trigonal ordered Hg₀.₅Zn₀.₅S₀.₇₅Se₀.₂₅ (P3m1), +2.4% isotropic strain within the (112̄0) plane; PET-OMat-S (machine-learned potential); average volume per atom: 25 Å³/atom
monoclinic WCS (C2/m); r2SCAN meta-GGA; average volume per atom: 12 Å³/atom
rhombohedral ordered MnS₀.₅Se₀.₅ (R3̄m), +4.5% isotropic strain within the (0001) plane; DFT (PBE); average volume per atom: 19 Å³/atom
orthorhombic Na₂AuP (Cmcm); PBE+D3(BJ); average volume per atom: 21 Å³/atom